| Formula | Symmetry | System | Theory | Remark | Result |
|---|---|---|---|---|---|
| Cs₂MgBr₄ | #139 | (100) slab, slab thickness = 10.7 Å | HSE06 | - | surface energy γ 0.13 J m-2 |
| Hf₂Zr₃C₂N₃ | #139 | (110) slab, slab thickness = 4.6 Å | HSE12s | - | calculated bandgap energy 0.00 eV |
| FrYO₂ | #194 | (11-20) slab, slab thickness = 5.3 Å | PBEsol | - | ionisation energy 2.81 eV |
| SrMg₂PtIn | #107 | neutral antisite Mg on the Pt sublattice (MgPt), pure-element reservoirs, 25-atom supercell | r²SCAN+SOC | doubtful: it includes the strain energy of another functional's geometry | formation energy 2.33 eV |
| TaTi₅C₄Si₂ | #164 | - | HSE06 | - | density of electronic states g(E) within roughly 0.4 eV on either side of the Fermi level 0.256 states/eV per atom |
| HfSn₂PtS₈ | #156 | Br at the S position (BrS) (site 6 of 8), site fraction 1/24 | LDA | doubtful | total magnetic moment per cell 0.103 μ_B; largest on-site spin moment 0.009 μ_B |
| BaCaPb2Sn4O12 | P4/mmm | - | LDA | doubtful: it includes the strain energy of another functional's geometry | energy of mixing ΔE_mix (reference states: BaPbSn₂O₆ and CaPbSn₂O₆, both in space group P4/mmm) 3.311 meV/atom |
| CsTl₂NbTe₄ | #121 | (100) slab, slab thickness = 12.3 Å | HISS | - | electron affinity 3.77 eV |
| Nb₂Ru | #164 | - | vdW-DF2 | doubtful: it includes the strain energy of another functional's geometry | ΔH_f -0.18 eV atom⁻¹ |
| SrSn₅Te₆ | #12 | (010) slab, slab thickness = 6.7 Å | HSE06 | - | calculated bandgap energy 0.00 eV |
| ZnIn2SnSb4 | I-42m | - | PBEsol | - | calculated bandgap energy 0.00 eV |
| Rb₂MnI₆ | #225 | neutral native Rb interstitial (Rbᵢ), simulation box of 36 atoms | HISS | - | calculated largest energy gap near the Fermi level 2.874 eV; total magnetic moment per cell 13 μ_B; largest on-site spin moment 4.321 μ_B |
| CdInGaO₄ | #8 | neutral In vacancy (VIn) (6-fold site), pure-element reservoirs, 28-atom supercell | SCAN | doubtful: it includes the strain energy of another functional's geometry | formation energy 8.19 eV |
| VW₂GeSi₅ | #42 | - | PBEsol | without LO-TO splitting | highest Γ-point phonon frequency 426 1/cm |
| ScNiP | #62 | - | OFR2 | doubtful: it includes the strain energy of another functional's geometry | ΔH_f -1.24 eV atom⁻¹ |
| In₇NP₆ | #44 | neutral P vacancy (VP) (site 2 of 3), pure-element reservoirs, 28-atom supercell | PBEsol | - | formation energy 2.12 eV |
| Ti₂TaGe | #123 | In at the Ge position (InGe), site fraction 1/8 | HSE06 | - | density of electronic states g(E) within roughly 0.4 eV on either side of the Fermi level 0.582 states/eV per atom |
| ordered MoVS₂.₅Te₁.₅ | #8 | Sb at the Te position (Sb(Te)) (site 3 of 3), site fraction 1/6 | HSE06+D3(BJ) | doubtful: the cell isn't fully relaxed | ΔE_sub 0.48 eV |
| Mg₃Cd₂ZnTe₆ | #115 | Sb at the Te position (SbTe) (site 2 of 3), site fraction 1/24 | r²SCAN | - | unit-cell parameter a 4.541 angstrom; c-axis lattice parameter 19.45 angstrom; average distance from the dopant site to its 4 nearest neighbors 2.807 angstrom; change in average atomic volume 0.047 % |
| Ta4AlSi | I422 | (100) surface, 12.4 Å film | r²SCAN+SOC | - | surface energy γ 3.14 J m-2 |
| Zr₄PtIn₂Ga | #139 | - | PBEsol | - | cell volume per atom 19.6 A^3/atom |
| ordered Ga₀.₈₇₅Al₀.₁₂₅As₀.₈₇₅Sb₀.₁₂₅ | #160 | neutral antisite Sb on the As sublattice (SbAs) (site 3 of 7), pure-element reservoirs, 48-atom supercell | HSE06 | doubtful: it includes the strain energy of another functional's geometry | formation energy 0.83 eV |
| silver gallium ditelluride | #122 | Lu at the Ag position (LuAg), site fraction 1/8 | BLYP | - | calculated occupied-unoccupied gap 0.000 eV |
| CaPt₂Ga₂ | #129 | (100) slab, slab thickness = 6.1 Å | HISS+SOC | doubtful: it includes the strain energy of another functional's geometry | surface energy γ 1.17 J m-2 |
| PbSnTe₂ | #38 | atomically thin sheet, 1L nanosheet | r²SCAN+rVV10 | doubtful | electron affinity 3.06 eV |
| β-MoNi₄ | - | (101) slab, slab thickness = 8.9 Å | HISS+SOC | - | density of electronic states g(E) within roughly 0.2 eV on either side of the Fermi level 0.526 states/eV per atom |
| D022 vanadium trialuminide | - | Ag at the vanadium position (Ag(V)), site fraction 1/9 | r²SCAN+D3(BJ)-ATM | - | ΔE_sub 2.38 eV |
| HfZr₄Zn | #123 | (101) slab, slab thickness = 12.2 Å | HSE06 | - | density of electronic states g(E) within roughly 0.2 eV on either side of the Fermi level 0.926 states/eV per atom |
| Mg₃Sc₉O₂ | #164 | Ni at the Mg position (NiMg) (site 1 of 2), site fraction 1/6 | r²SCAN+rVV10 | - | density of electronic states g(E) within roughly 0.4 eV on either side of the Fermi level 0.893 states/eV per atom |
| BaCu₂O₂ | #141 | Ni at the Cu position (NiCu), site fraction 1/12 | PBEsol | doubtful: it relaxed to a cell whose proportions differ from the given one's by over 8% | calculated largest energy gap near the Fermi level 0.741 eV; calculated occupied-unoccupied gap 0.069 eV |
| MnAl₅ | #11 | Sn at the Al position (SnAl) (site 4 of 4), site fraction 1/30 | LDA | doubtful: it includes the strain energy of another functional's geometry | ΔE_sub 0.42 eV |
| TiCo2B4 | Immm | neutral B vacancy (3-fold site), 35-atom cell, from the pure elements | r²SCAN+rVV10 | - | formation energy 2.55 eV |